Simulation summary

Task: estimate the r²SCAN+rVV10 result for LiMn(CO₃)₂ in P1̄, No. 2.
Answer: K_0 82 GPa

Q: What does HSE06 give for La₃YO₆ in R3̄, No. 148 (remark: without LO-TO splitting)?
A: The top zone-centre optical mode is 563 1/cm.

Q: What does rev-vdW-DF2 give for KNH₂ in P2₁/m, No. 11?
A: The total magnetic moment per atom is 0.0 Bohr magnetons per atom.

Task: estimate the r²SCAN result for NbO(AsO4) in P4/n.
Answer: V/N 13 Å^3/atom

Task: estimate the r²SCAN result for La₃₆NbW₅O₇₂ in P1̄, No. 2 (remark: the magnetic order is undecided).
Answer: total magnetic moment per atom 0.0 Bohr magnetons per atom

Task: estimate the PBEsol result for Ba₄Ni₂Zn in P3̄m1, No. 164.
Answer: formation energy from the elements -0.1 eV/atom

Task: estimate the r²SCAN+rVV10 result for ZrTi₆Sn₄ in P6₃/mmc, No. 194.
Answer: K_0 108 GPa

Q: What does r²SCAN+rVV10 give for LaGeBi(111) surface in Cmcm, No. 63?
A: The work function φ is 3.7 eV.

Q: What does r²SCAN give for Zn₆GeSi₂Se₁₂(100) surface in I4̄2m, No. 121?
A: The surface energy per unit area is 0.4 J/m2.

Task: estimate the RPBE result for Ag₂CdGeTeSe₃(010) surface in Cm, No. 8 (remark: on (010), next to Cd and Se).
Answer: E_a(H₂(g) dissociative adsorption, RPBE) 1.20 eV and H₂ dissociation TS energy (RPBE) 1.20 eV

Q: What does DD-r²SCANH with spin-orbit coupling give for Mo₃S₇Cl₄ in P2₁/c, No. 14?
A: The calculated VBM–CBM gap is 3.3 eV.

Task: estimate the HSE06 result for BaCaGa₄O₈ in Imm2, No. 44.
Answer: formation energy from the elements -2.3 eV/atom